Relaxed structures from a DFT study of interstitial O near the interface of SiO2 on the polar faces of Al0.25Ga0.75N

They can include metastable forms and reference structures, such as a clean host or a free molecule. Learned potentials proposed many of the starting structures, and made any amorphous part.

A periodic cell (Al20Ga59H6N75O74Si33), relaxed in r2SCAN:
267
Lattice="11.4786 0 0 -0.4415 11.4701 0 0.8757 -0.6175 24.9292" pbc="T T T"
N 2.291 8.851 0.447
N 8.494 7.17 0.497
N 4.628 11.057 0.588
N 9.405 4.15 0.682
N 6.253 4.869 0.732
N 3.282 5.725 0.663
N 0.136 6.461 0.723
N 5.435 7.937 0.693
N 1.03 3.398 0.847
N 7.793 10.321 0.846
N 1.888 0.422 0.863
N 10.381 1.128 0.93
N 7.229 1.894 0.869
N 4.135 2.694 0.95
N 10.756 9.57 0.851
Ga 1.928 7.018 1.244
Ga 4.09 9.293 1.218
Ga 3.749 0.845 1.319
Ga 11.157 4.704 1.343
Ga 8.039 5.404 1.266
Al 4.998 6.162 1.339
Ga 10.286 7.725 1.256
Ga 7.223 8.512 1.316
Al 1.053 10.071 1.289
Ga 6.796 0.073 1.358
Ga 9.02 2.386 1.409
Ga 2.788 4.003 1.395
Al 9.489 10.856 1.447
Al 0.6 1.662 1.458
Ga 5.908 3.154 1.512
N 8.036 5.45 3.245
N 1.972 7.016 3.248
N 10.272 7.729 3.228
N 4.107 9.226 3.22
N 1.103 9.99 3.204
N 6.777 0.087 3.306
N 3.73 0.854 3.288
N 0.63 1.648 3.322
N 2.81 4 3.345
N 11.17 4.694 3.288
N 5.009 6.214 3.255
N 7.163 8.486 3.263
N 9.447 10.799 3.317
N 8.977 2.406 3.351
N 5.912 3.204 3.415
Ga 1.952 0.332 3.881
Ga 10.33 1.128 3.935
Ga 4.117 2.659 3.942
Ga 1.038 3.441 3.942
Ga 9.395 4.211 3.929
Al 6.317 4.979 3.918
Al 3.263 5.75 3.895
Ga 0.168 6.487 3.873
Ga 8.515 7.224 3.902
Al 5.424 7.983 3.857
Al 2.382 8.76 3.879
Ga 10.785 9.508 3.873
Ga 7.665 10.274 3.924
Ga 4.575 11.019 3.921
Ga 7.214 1.872 3.972
N 1.941 0.344 5.826
N 6.327 4.976 5.814
N 3.236 5.759 5.803
N 0.189 6.454 5.85
N 5.417 8.027 5.774
N 2.407 8.742 5.809
N 10.779 9.517 5.819
N 10.323 1.116 5.869
N 7.194 1.84 5.906
N 4.116 2.653 5.883
N 0.998 3.448 5.876
N 9.444 4.217 5.875
N 8.526 7.248 5.853
N 7.626 10.311 5.88
N 4.602 11.009 5.887
Al 1.931 6.985 6.419
Al 6.768 0.089 6.488
Ga 3.703 0.844 6.48
Ga 0.621 1.627 6.475
Ga 8.984 2.4 6.461
Ga 5.899 3.19 6.488
Ga 2.784 3.964 6.454
Al 11.187 4.701 6.454
Ga 8.081 5.465 6.519
Ga 5.011 6.249 6.501
Ga 10.308 7.745 6.462
Ga 7.176 8.507 6.498
Al 4.144 9.255 6.45
Ga 1.062 10.034 6.459
Ga 9.435 10.784 6.454
N 11.188 4.671 8.339
N 1.934 6.963 8.322
N 6.765 0.109 8.384
N 3.677 0.888 8.435
N 0.655 1.58 8.419
N 8.981 2.387 8.38
N 5.869 3.229 8.443
N 2.815 3.922 8.391
N 10.283 7.773 8.41
N 4.183 9.233 8.367
N 1.073 10.097 8.425
N 9.444 10.77 8.39
N 8.039 5.445 8.472
N 5.064 6.248 8.498
N 7.137 8.482 8.465
Al 4.121 2.678 8.943
Ga 0.124 6.466 8.945
Ga 2.385 8.76 8.921
Ga 10.315 1.105 8.978
Ga 7.211 1.911 9.027
Ga 1.036 3.394 9.039
Ga 9.422 4.168 9.022
Ga 3.278 5.687 9.034
Ga 7.663 10.283 9.005
Ga 4.564 11.044 9.03
Al 1.963 0.372 9.052
Al 6.324 4.952 9.135
Ga 8.52 7.242 9.106
Ga 10.784 9.539 9.08
Al 5.426 8.009 9.153
N 4.091 2.729 10.78
N 10.306 1.12 10.883
N 9.438 4.104 10.934
N 0.159 6.49 10.871
N 2.366 8.688 10.858
N 7.699 10.291 10.924
N 1.997 0.391 11.004
N 7.259 1.916 10.978
N 0.998 3.31 10.985
N 3.208 5.723 11.022
N 8.542 7.244 11.048
N 4.536 11.024 11.021
N 6.32 4.932 11.098
N 5.347 8.079 11.148
N 10.834 9.579 11.081
Al 1.88 6.955 11.194
Ga 6.798 0.113 11.525
Ga 3.81 1.004 11.515
Ga 11.203 4.673 11.525
Ga 9.439 10.832 11.54
Al 0.556 1.541 11.566
Al 9.025 2.369 11.561
Ga 5.824 3.082 11.581
Ga 1.184 10.053 11.582
Ga 2.753 3.892 11.656
Ga 8.166 5.408 11.664
Ga 10.336 7.741 11.747
Ga 7.223 8.539 11.688
Al 3.948 9.336 11.661
Ga 4.98 6.215 11.803
O 5.07 1.967 13.032
O 2.671 9.751 13.112
O 11.718 0.955 13.184
H 2.803 3.781 13.175
O 6.949 -0.067 13.296
O 9.31 2.128 13.254
O 11.394 5.134 13.266
H 10.54 7.853 13.261
O 8.697 5.256 13.38
O 7.531 8.909 13.458
O 4.993 6.03 13.63
O 9.094 11.031 13.74
Si 10.299 1.078 13.963
Si 7.508 10.404 14.042
Si 10.087 5.231 14.192
Si 5.203 2.261 14.644
O 3.27 7.689 14.606
Si 3.005 9.272 14.681
O 6.382 3.403 14.766
O 4.401 10.031 14.903
Si 4.138 6.351 14.959
O 3.729 2.707 15.142
O 10.151 3.991 15.222
O 2.994 5.223 15.235
O 10.101 6.542 15.182
O 10.625 1.449 15.5
O 5.608 1.006 15.566
O 6.927 10.469 15.564
O 1.151 3.23 15.679
Si 2.686 3.741 15.816
O 1.894 9.537 15.827
O 7.752 5.579 15.891
Si 5.378 10.904 15.853
Si 11.065 2.946 16.013
Si 7.118 4.065 16.063
O 5.036 6.581 16.332
Si 8.947 6.657 16.291
O 8.634 8.255 16.52
O 10.921 9.642 16.649
O 8.129 2.998 16.739
O 5.916 4.265 17.137
Si 0.969 9.38 17.168
O 4.889 10.542 17.342
O 2.972 3.778 17.383
Si 9.471 9.381 17.352
O 10.619 3.056 17.579
O 8.612 10.734 17.63
Si 5.578 5.76 17.663
O 9.46 6.17 17.751
O 1.073 7.921 17.915
Si 9.062 2.958 18.076
O 1.435 10.522 18.243
O 6.91 6.274 18.488
Si 3.122 4.597 18.746
O 4.375 5.63 18.724
O 8.877 1.579 18.876
Si 8.418 5.77 18.928
O 9.872 8.897 18.852
Si 4.924 10.998 18.893
Si 8.467 0.029 18.958
O 1.814 5.524 18.974
O 4.473 0.874 19.084
O 8.567 4.157 19.066
O 6.891 -0.075 19.163
Si 1.378 7.05 19.278
Si 1.682 -0.39 19.769
O 3.378 3.411 19.799
O 4.444 9.717 19.785
O 2.1 1.158 19.977
O 2.607 7.791 20.02
Si 3.585 1.837 20.062
Si 9.947 9.83 20.188
O 11.184 10.858 20.185
O 8.897 6.483 20.294
O 11.571 6.881 20.274
O 8.649 10.771 20.269
Si 3.27 9.09 20.719
O 2.139 10.243 20.817
Si 10.181 7.116 21.058
O 10.035 8.708 21.328
O 4.368 1.856 21.473
O 5.791 -0.304 22.081
O 4.899 4.632 22.143
O 3.648 8.648 22.243
Si 5.274 1.125 22.563
O 10.109 6.454 22.572
O 6.189 8.63 23.141
O 1.535 7.348 23.249
O 6.518 1.894 23.295
O 8.825 4.095 23.341
O 11.481 4.277 23.27
O 10.213 1.897 23.389
O 2.641 4.709 23.409
O 7.401 6.232 23.411
O 1.566 0.894 23.496
O 5.345 4.008 23.458
Ga 6.035 10.358 23.533
O 8.219 -0.565 23.571
O 4.684 6.658 23.602
O 8.742 8.321 23.578
Si 2.697 8.399 23.556
O 10.353 10.338 23.612
O 4.157 0.672 23.728
Si 4.138 5.128 23.661
Ga 1.115 5.625 23.701
Si 8.959 6.736 23.686
O 2.022 9.889 23.658
Si 10.239 3.443 23.797
Ga 7.147 3.604 23.763
Si 6.172 7.244 23.85
Ga 11.305 0.577 23.881
Si 2.74 -0.036 24.032
Si 8.88 9.851 24.002
H 1.926 2.786 24.75
H 8.077 1.221 24.773
H 11.575 9.039 24.758
H 5.078 2.097 24.865

A periodic cell (Al20Ga59H6N75O74Si33, charge +2), relaxed in r2SCAN:
267
Lattice="11.4786 0 0 -0.4415 11.4701 0 0.8757 -0.6175 24.9292" pbc="T T T"
H 4.147 2.763 0.003
N 2.301 8.852 0.437
N 8.514 7.18 0.473
N 6.201 4.919 0.645
N 0.209 6.411 0.605
N 4.631 11.063 0.595
N 9.407 4.161 0.666
N 5.438 7.944 0.697
N 10.763 9.557 0.841
N 7.79 10.328 0.836
N 1.876 0.409 0.891
N 10.367 1.126 0.932
N 7.226 1.915 0.854
N 1.035 3.372 0.89
N 3.274 5.665 0.929
N 4.122 2.667 1.016
Ga 8.017 5.403 1.198
Ga 1.9 7.059 1.237
Ga 10.328 7.689 1.176
Ga 4.101 9.305 1.218
Ga 6.802 0.092 1.345
Ga 3.75 0.824 1.332
Ga 11.165 4.699 1.307
Ga 7.245 8.522 1.303
Al 1.053 10.065 1.295
Ga 9.016 2.398 1.394
Ga 5.905 3.192 1.441
Al 5.056 6.195 1.384
Al 9.489 10.846 1.431
Al 0.579 1.637 1.48
Ga 2.761 3.875 1.562
N 8.031 5.442 3.21
N 1.988 7.006 3.241
N 10.297 7.703 3.178
N 4.117 9.221 3.224
N 1.11 9.975 3.211
N 6.783 0.087 3.302
N 3.731 0.838 3.311
N 0.624 1.63 3.345
N 8.983 2.402 3.346
N 11.179 4.687 3.272
N 5.017 6.216 3.281
N 7.174 8.481 3.255
N 9.452 10.783 3.31
N 5.917 3.211 3.382
N 2.804 3.964 3.467
Ga 1.954 0.317 3.892
Ga 10.322 1.111 3.934
Ga 9.396 4.211 3.903
Al 6.328 4.968 3.917
Al 3.27 5.739 3.919
Ga 0.179 6.472 3.864
Ga 8.532 7.211 3.865
Al 5.437 7.987 3.867
Al 2.395 8.753 3.883
Ga 10.79 9.484 3.851
Ga 7.67 10.269 3.913
Ga 4.586 11.01 3.924
Ga 7.213 1.878 3.952
Ga 4.149 2.631 3.966
Ga 1.011 3.42 3.979
N 1.945 0.337 5.841
N 6.334 4.969 5.817
N 3.243 5.759 5.825
N 0.197 6.45 5.849
N 8.537 7.242 5.834
N 5.426 8.024 5.783
N 2.413 8.736 5.816
N 10.783 9.507 5.81
N 10.323 1.106 5.875
N 7.199 1.838 5.899
N 4.133 2.641 5.908
N 0.992 3.438 5.909
N 9.449 4.214 5.865
N 7.633 10.305 5.877
N 4.609 11.003 5.894
Al 1.937 6.984 6.427
Ga 9.439 10.772 6.45
Al 6.774 0.085 6.483
Ga 3.711 0.833 6.488
Ga 0.62 1.614 6.485
Ga 8.985 2.398 6.451
Ga 5.912 3.184 6.494
Ga 2.792 3.956 6.45
Al 11.187 4.701 6.457
Ga 8.088 5.463 6.506
Ga 5.022 6.247 6.504
Ga 10.313 7.74 6.452
Ga 7.187 8.501 6.489
Al 4.151 9.251 6.457
Ga 1.064 10.025 6.46
N 11.19 4.675 8.35
N 1.936 6.963 8.335
N 6.773 0.104 8.386
N 3.682 0.883 8.445
N 0.656 1.574 8.431
N 8.986 2.384 8.379
N 2.818 3.919 8.397
N 10.286 7.776 8.413
N 4.188 9.229 8.375
N 1.074 10.093 8.432
N 9.45 10.764 8.394
N 5.877 3.224 8.451
N 8.045 5.446 8.467
N 5.07 6.245 8.504
N 7.145 8.479 8.465
Al 4.127 2.671 8.943
Ga 0.132 6.468 8.945
Ga 2.392 8.762 8.932
Ga 10.318 1.099 8.984
Ga 7.218 1.904 9.029
Ga 1.043 3.388 9.031
Ga 9.424 4.166 9.017
Ga 3.283 5.685 9.033
Ga 7.671 10.28 9.012
Ga 4.57 11.04 9.036
Al 1.969 0.366 9.064
Al 6.327 4.948 9.134
Ga 8.526 7.24 9.099
Ga 10.794 9.54 9.09
Al 5.43 8.006 9.158
N 4.086 2.736 10.787
N 10.302 1.119 10.888
N 9.445 4.103 10.933
N 0.153 6.506 10.879
N 2.369 8.692 10.868
N 7.704 10.29 10.931
N 2.001 0.398 11.013
N 7.261 1.915 10.98
N 0.99 3.314 10.985
N 3.207 5.723 11.027
N 4.54 11.026 11.023
N 6.323 4.93 11.097
N 8.539 7.25 11.051
N 10.839 9.59 11.108
Al 1.884 6.964 11.207
N 5.351 8.079 11.154
Ga 6.793 0.113 11.532
Ga 3.815 1.006 11.536
Ga 11.205 4.68 11.523
Al 0.555 1.537 11.575
Al 9.02 2.367 11.575
Ga 5.826 3.083 11.59
Ga 2.755 3.899 11.637
Ga 1.202 10.066 11.621
Ga 9.432 10.838 11.585
Ga 8.149 5.412 11.661
Ga 10.329 7.749 11.732
Ga 7.212 8.547 11.705
Al 3.95 9.343 11.672
Ga 4.981 6.22 11.813
O 5.071 1.958 13.022
O 2.665 9.787 13.107
O 11.712 0.94 13.185
H 2.741 3.778 13.17
O 6.948 -0.064 13.299
O 9.322 2.14 13.262
O 11.401 5.146 13.259
H 10.473 7.866 13.27
O 8.717 5.226 13.362
O 7.531 8.92 13.468
O 5.001 6.007 13.627
O 9.086 11.04 13.745
Si 10.302 1.084 13.979
Si 7.496 10.414 14.067
Si 10.103 5.23 14.198
O 3.285 7.7 14.538
Si 5.202 2.27 14.639
O 6.39 3.401 14.745
Si 3.003 9.28 14.675
Si 4.134 6.362 14.947
O 4.396 10.039 14.907
O 3.722 2.738 15.098
O 10.09 6.568 15.144
O 10.172 4.009 15.235
O 2.978 5.242 15.216
O 10.634 1.464 15.509
O 5.587 1.017 15.567
O 6.906 10.484 15.58
O 1.159 3.241 15.689
Si 2.691 3.76 15.815
O 7.756 5.593 15.841
O 1.887 9.52 15.81
Si 5.353 10.917 15.875
Si 11.079 2.955 16.035
Si 7.121 4.077 16.044
O 5.021 6.604 16.319
Si 8.933 6.679 16.271
O 8.631 8.276 16.491
O 10.922 9.646 16.632
O 8.138 3.021 16.724
O 5.916 4.292 17.107
Si 0.966 9.38 17.158
Si 9.473 9.394 17.339
O 3.012 3.791 17.373
O 4.843 10.573 17.359
O 10.62 3.073 17.589
Si 5.58 5.783 17.648
O 8.626 10.754 17.614
O 9.46 6.179 17.717
O 1.07 7.921 17.9
Si 9.057 2.974 18.075
O 1.444 10.522 18.224
O 6.92 6.301 18.452
Si 3.138 4.614 18.74
O 4.392 5.647 18.724
O 9.863 8.897 18.835
Si 5.366 -0.453 18.916
Si 8.473 0.04 18.946
O 8.871 1.594 18.868
O 1.827 5.535 18.948
Si 8.422 5.789 18.907
O 6.899 -0.075 19.14
O 8.56 4.177 19.055
O 4.495 0.899 19.154
Si 1.385 7.057 19.263
Si 1.675 -0.377 19.742
O 3.396 3.436 19.8
O 4.461 9.739 19.823
O 2.07 1.18 19.923
O 2.608 7.811 20.007
Si 3.546 1.856 20.074
Si 9.944 9.835 20.17
O 11.18 10.863 20.157
O 8.904 6.502 20.271
O 11.584 6.881 20.262
O 8.648 10.778 20.258
Si 3.257 9.109 20.714
O 2.137 10.272 20.805
Si 10.191 7.128 21.035
O 10.045 8.717 21.314
O 4.207 1.882 21.55
O 5.856 -0.144 22.108
O 3.627 8.655 22.247
O 5.587 4.435 22.43
O 10.128 6.459 22.549
Si 5.192 1.22 22.616
O 2.786 5.024 22.575
Si 4.288 5.084 23.086
O 6.128 8.655 23.174
O 11.558 4.235 23.283
O 1.485 7.383 23.28
O 10.195 1.917 23.373
O 6.274 2.135 23.413
O 8.819 4.14 23.353
O 7.422 6.268 23.404
O 1.56 0.926 23.538
Ga 6.992 3.89 23.54
Ga 1.266 5.578 23.506
Si 2.663 8.42 23.547
Ga 6.021 10.399 23.528
O 8.211 -0.546 23.573
O 4.732 6.566 23.589
O 8.736 8.338 23.557
O 10.352 10.356 23.612
Si 8.989 6.755 23.662
O 1.982 9.899 23.666
O 4.143 0.632 23.775
Si 10.235 3.468 23.768
Ga 11.288 0.602 23.869
Si 6.178 7.254 23.854
Si 8.876 9.867 23.988
Si 2.712 -0.037 24.062
O 4.153 4.319 24.593
H 11.594 9.044 24.748
H 8.093 1.273 24.758
H 1.987 2.705 24.799

A periodic cell (Al20Ga59H6N75O74Si33, charge +2), relaxed in r2SCAN:
267
Lattice="11.4786 0 0 -0.4415 11.4701 0 0.8757 -0.6175 24.9292" pbc="T T T"
N 2.277 8.839 0.417
N 8.508 7.18 0.499
N 6.221 4.874 0.644
N 4.624 11.052 0.585
N 9.4 4.145 0.697
N 3.244 5.715 0.696
N 0.115 6.469 0.716
N 5.424 7.916 0.666
N 7.788 10.319 0.843
N 1.885 0.428 0.873
N 10.375 1.128 0.943
N 7.226 1.893 0.868
N 1.017 3.403 0.856
N 10.755 9.574 0.862
N 4.122 2.696 0.955
Ga 8.019 5.402 1.224
Ga 4.088 9.285 1.189
Ga 3.75 0.842 1.314
Ga 11.144 4.711 1.341
Al 5.007 6.158 1.328
Ga 1.869 7.054 1.27
Ga 10.275 7.735 1.273
Ga 7.217 8.51 1.302
Al 1.049 10.079 1.289
Ga 6.793 0.072 1.352
Ga 9.012 2.382 1.412
Ga 2.767 3.96 1.433
Al 9.483 10.855 1.447
Al 0.59 1.66 1.468
Ga 5.905 3.166 1.469
N 8.023 5.448 3.223
N 5 6.206 3.24
N 10.268 7.73 3.241
N 4.102 9.22 3.205
N 1.101 9.989 3.206
N 6.773 0.084 3.305
N 3.729 0.853 3.288
N 0.625 1.647 3.333
N 11.166 4.697 3.292
N 1.964 7.016 3.251
N 7.156 8.482 3.254
N 9.442 10.796 3.323
N 8.973 2.404 3.358
N 5.91 3.208 3.389
N 2.802 3.998 3.361
Al 5.418 7.981 3.846
Ga 1.952 0.331 3.881
Ga 10.324 1.124 3.938
Ga 4.125 2.654 3.937
Ga 9.385 4.212 3.917
Al 6.313 4.974 3.909
Al 3.26 5.75 3.897
Ga 0.158 6.485 3.882
Ga 8.505 7.219 3.891
Al 2.382 8.764 3.879
Ga 10.784 9.509 3.874
Ga 7.66 10.269 3.918
Ga 4.572 11.012 3.912
Ga 7.205 1.872 3.96
Ga 1.026 3.439 3.952
N 1.939 0.344 5.83
N 6.323 4.974 5.81
N 3.232 5.761 5.806
N 5.413 8.024 5.769
N 2.403 8.742 5.811
N 10.777 9.519 5.825
N 10.319 1.115 5.876
N 7.189 1.84 5.902
N 4.116 2.652 5.881
N 0.995 3.448 5.887
N 9.44 4.218 5.873
N 0.186 6.457 5.859
N 8.522 7.246 5.852
N 7.624 10.307 5.88
N 4.598 11.007 5.884
Al 1.93 6.988 6.422
Al 4.142 9.255 6.449
Al 6.763 0.086 6.481
Ga 3.704 0.843 6.476
Ga 0.619 1.625 6.476
Ga 8.977 2.401 6.455
Ga 5.897 3.188 6.484
Ga 2.786 3.963 6.45
Al 11.183 4.703 6.453
Ga 8.075 5.463 6.512
Ga 5.01 6.249 6.497
Ga 10.302 7.747 6.459
Ga 7.17 8.505 6.492
Ga 1.06 10.035 6.462
Ga 9.43 10.781 6.454
N 11.186 4.676 8.347
N 1.932 6.965 8.331
N 6.765 0.106 8.384
N 3.678 0.889 8.436
N 0.654 1.58 8.424
N 8.98 2.386 8.381
N 5.869 3.227 8.444
N 2.814 3.923 8.394
N 10.28 7.779 8.418
N 4.183 9.232 8.369
N 1.071 10.098 8.432
N 9.443 10.769 8.396
N 8.038 5.446 8.471
N 5.064 6.247 8.5
N 7.136 8.481 8.467
Al 4.122 2.674 8.943
Ga 0.128 6.469 8.943
Ga 2.387 8.765 8.928
Ga 10.316 1.103 8.983
Ga 7.211 1.907 9.026
Ga 1.039 3.391 9.031
Ga 9.42 4.168 9.019
Ga 3.279 5.689 9.034
Ga 7.665 10.283 9.01
Ga 4.563 11.042 9.032
Al 1.966 0.372 9.059
Al 6.32 4.949 9.134
Ga 8.52 7.241 9.101
Ga 10.79 9.544 9.09
Al 5.422 8.008 9.157
N 4.083 2.738 10.788
N 10.302 1.121 10.887
N 9.443 4.104 10.935
N 0.15 6.506 10.878
N 2.365 8.694 10.863
N 7.701 10.291 10.928
N 2 0.399 11.01
N 7.258 1.916 10.977
N 0.988 3.317 10.983
N 3.204 5.726 11.028
N 4.535 11.026 11.02
N 6.321 4.93 11.099
N 8.536 7.248 11.051
N 10.836 9.591 11.106
Al 1.881 6.966 11.205
N 5.346 8.079 11.155
Ga 6.789 0.114 11.529
Ga 3.813 1.006 11.534
Ga 11.204 4.682 11.524
Al 0.555 1.54 11.572
Al 9.018 2.366 11.575
Ga 5.824 3.083 11.591
Ga 2.752 3.902 11.641
Ga 1.198 10.066 11.613
Ga 9.429 10.838 11.581
Ga 8.148 5.413 11.666
Ga 10.326 7.75 11.734
Ga 7.21 8.547 11.699
Al 3.946 9.342 11.674
Ga 4.978 6.22 11.818
O 5.08 1.952 13.022
O 2.671 9.764 13.112
O 11.719 0.949 13.184
H 2.737 3.787 13.174
O 6.956 -0.068 13.295
O 9.322 2.138 13.262
O 11.401 5.14 13.262
H 10.476 7.863 13.271
O 8.719 5.223 13.368
O 7.542 8.915 13.46
O 5.004 6.004 13.634
O 9.097 11.038 13.732
Si 10.308 1.085 13.975
Si 7.509 10.409 14.057
Si 10.106 5.221 14.206
Si 5.211 2.252 14.642
O 3.289 7.684 14.571
Si 3.014 9.267 14.682
O 6.397 3.385 14.759
O 4.413 10.022 14.897
Si 4.147 6.348 14.964
O 3.728 2.717 15.095
O 10.179 3.997 15.239
O 2.996 5.224 15.238
O 10.098 6.553 15.159
O 10.638 1.452 15.508
O 5.593 0.997 15.569
O 6.929 10.477 15.571
O 1.167 3.229 15.698
Si 2.703 3.738 15.822
O 1.9 9.522 15.818
O 7.771 5.57 15.861
Si 5.374 10.896 15.866
Si 11.085 2.941 16.039
Si 7.133 4.054 16.058
O 5.044 6.582 16.333
Si 8.945 6.659 16.29
O 8.64 8.255 16.51
O 10.931 9.632 16.642
O 8.15 2.995 16.735
O 5.934 4.269 17.127
Si 0.977 9.371 17.165
O 4.886 10.523 17.35
O 3.033 3.749 17.38
Si 9.483 9.377 17.351
O 10.63 3.05 17.596
O 8.626 10.73 17.629
Si 5.598 5.761 17.664
O 9.475 6.162 17.738
O 1.086 7.908 17.9
Si 9.068 2.948 18.087
O 1.45 10.513 18.234
O 6.937 6.275 18.48
Si 3.151 4.583 18.741
O 4.403 5.618 18.73
O 9.882 8.882 18.847
O 8.878 1.569 18.881
O 1.835 5.504 18.932
Si 8.443 5.766 18.932
Si 4.935 10.979 18.903
Si 8.477 0.016 18.963
O 4.49 0.861 19.085
O 8.577 4.152 19.069
O 6.902 -0.098 19.163
Si 1.405 7.029 19.253
Si 1.692 -0.405 19.762
O 3.4 3.406 19.81
O 4.458 9.707 19.812
O 2.12 1.14 19.983
O 2.64 7.761 19.994
Si 3.599 1.824 20.056
Si 9.962 9.82 20.181
O 11.191 10.859 20.168
O 8.939 6.466 20.302
O 11.611 6.858 20.264
O 8.659 10.754 20.272
Si 3.27 9.061 20.713
O 2.133 10.206 20.809
Si 10.229 7.11 21.049
O 10.077 8.698 21.321
O 4.39 1.858 21.467
O 5.796 -0.29 22.099
O 3.606 8.597 22.255
O 5.952 4.353 22.444
Si 5.27 1.135 22.585
O 10.196 6.458 22.585
O 6.153 8.61 23.144
O 4.887 3.865 23.244
O 8.899 4.131 23.347
O 11.554 4.212 23.315
O 2.605 4.944 23.278
O 1.387 7.452 23.28
O 6.473 1.908 23.377
O 10.188 1.883 23.408
O 7.488 6.26 23.391
O 1.561 0.949 23.53
O 4.825 6.472 23.466
Si 2.614 8.437 23.538
Ga 6.037 10.343 23.532
O 8.216 -0.57 23.567
Ga 7.201 3.611 23.64
O 8.779 8.334 23.56
O 1.999 9.938 23.646
O 10.366 10.345 23.624
O 4.146 0.689 23.736
Ga 1.009 5.708 23.668
Si 9.026 6.755 23.68
Si 10.27 3.426 23.811
Si 6.222 7.208 23.814
Ga 11.305 0.583 23.883
Si 4.028 5.149 23.863
Si 2.729 -0.001 24.044
Si 8.889 9.86 23.997
H 8.083 1.22 24.772
H 1.897 2.759 24.759
H 11.57 9.03 24.768
H 5.072 2.118 24.87
